VOBr2 (Immm, orthorhombic) was studied in HSE06, where its calculated least direct gap equals 1.46 eV.

Li3HS (Pm-3m, cubic) was studied in r2SCAN, where its magnetic moment equals 0.00 μB/atom.